Computed values

With LDA, we obtain for H4Na2Pt [I4/mmm] (+3% (100) biaxial strain) a calculated VBM–CBM gap of 1.87 eV.